Calculated properties

## isolated H⁰–Xe⁰ atom pair, lowest electronic state found, spin-unrestricted
scalar-relativistic r2SCAN results
⟨S²⟩(R = 2 Å): 0.75
⟨S²⟩(R = 2.2 Å): 0.75
⟨S²⟩(R = 2.4 Å): 0.75
⟨S²⟩(R = 2.6 Å): 0.75
⟨S²⟩(R = 2.8 Å): 0.75

## isolated Xe⁰–Re⁰ atom pair, lowest electronic state found, spin-unrestricted
scalar-relativistic r2SCAN results
⟨S²⟩(R = 0.9 Å): 0.76
⟨S²⟩(R = 1 Å): 0.76
⟨S²⟩(R = 1.1 Å): 0.76
⟨S²⟩(R = 1.2 Å): 3.76
⟨S²⟩(R = 1.3 Å): 3.76
⟨S²⟩(R = 1.4 Å): 3.76

## isolated Ag⁰–La⁰ atom pair, lowest electronic state found, spin-unrestricted
scalar-relativistic r2SCAN results
⟨S²⟩(R = 0.8 Å): 6.01
⟨S²⟩(R = 0.9 Å): 2.02
⟨S²⟩(R = 1 Å): 2.02
⟨S²⟩(R = 1.1 Å): 2.03
⟨S²⟩(R = 1.2 Å): 2.03
⟨S²⟩(R = 1.3 Å): 2.03

## isolated Zn⁰–Hg⁰ atom pair, lowest electronic state found, spin-unrestricted
scalar-relativistic r2SCAN results
⟨S²⟩(R = 2.4 Å): 0.00
⟨S²⟩(R = 2.6 Å): 0.00
⟨S²⟩(R = 2.8 Å): 0.00

## isolated As⁰–Os⁰ atom pair, lowest electronic state found, spin-unrestricted
scalar-relativistic r2SCAN results
⟨S²⟩(R = 0.35 Å): 0.77
⟨S²⟩(R = 0.4 Å): 3.75
⟨S²⟩(R = 0.45 Å): 3.75
⟨S²⟩(R = 0.5 Å): 0.77
⟨S²⟩(R = 0.6 Å): 0.76
⟨S²⟩(R = 0.7 Å): 0.76

## isolated Mn⁰–Hf⁰ atom pair, lowest electronic state found, spin-unrestricted
scalar-relativistic r2SCAN results
⟨S²⟩(R = 0.3 Å): 3.76
⟨S²⟩(R = 0.35 Å): 3.76
⟨S²⟩(R = 0.4 Å): 3.76
⟨S²⟩(R = 0.45 Å): 0.77
⟨S²⟩(R = 0.5 Å): 0.75
⟨S²⟩(R = 0.6 Å): 0.75

## isolated Na⁰–Os⁰ atom pair, lowest electronic state found, spin-unrestricted
scalar-relativistic r2SCAN results
⟨S²⟩(R = 1.2 Å): 0.76
⟨S²⟩(R = 1.3 Å): 0.76
⟨S²⟩(R = 1.4 Å): 0.77
⟨S²⟩(R = 1.5 Å): 0.78
⟨S²⟩(R = 1.6 Å): 0.81
⟨S²⟩(R = 1.8 Å): 3.83

## isolated B⁰–Mn⁰ atom pair, lowest electronic state found, spin-unrestricted
scalar-relativistic r2SCAN results
⟨S²⟩(R = 1.4 Å): 2.63
⟨S²⟩(R = 1.5 Å): 6.23
⟨S²⟩(R = 1.6 Å): 6.40

## isolated F⁰–Cs⁰ atom pair, lowest electronic state found, spin-unrestricted
scalar-relativistic r2SCAN results
⟨S²⟩(R = 1.1 Å): 0.00
⟨S²⟩(R = 1.2 Å): 0.00
⟨S²⟩(R = 1.3 Å): 0.00
⟨S²⟩(R = 1.4 Å): 0.00
⟨S²⟩(R = 1.5 Å): 0.00
⟨S²⟩(R = 1.6 Å): 0.00

## isolated O⁰–Os⁰ atom pair, lowest electronic state found, spin-unrestricted
scalar-relativistic r2SCAN results
⟨S²⟩(R = 0.5 Å): 2.01
⟨S²⟩(R = 0.6 Å): 2.01
⟨S²⟩(R = 0.7 Å): 0.00
⟨S²⟩(R = 0.8 Å): 0.00
⟨S²⟩(R = 0.9 Å): 0.00
⟨S²⟩(R = 1 Å): 0.00

## isolated Al⁰–Pt⁰ atom pair, lowest electronic state found, spin-unrestricted
scalar-relativistic r2SCAN results
⟨S²⟩(R = 0.25 Å): 0.76
⟨S²⟩(R = 0.3 Å): 3.75
⟨S²⟩(R = 0.35 Å): 3.75
⟨S²⟩(R = 0.4 Å): 0.76
⟨S²⟩(R = 0.45 Å): 0.76
⟨S²⟩(R = 0.5 Å): 3.76

## an isolated pair of neutral K and Ba atoms, lowest electronic state found, spin-unrestricted
scalar-relativistic r2SCAN results
⟨S²⟩(R = 3.25 Å): 1.02
⟨S²⟩(R = 3.5 Å): 1.03
⟨S²⟩(R = 3.75 Å): 0.81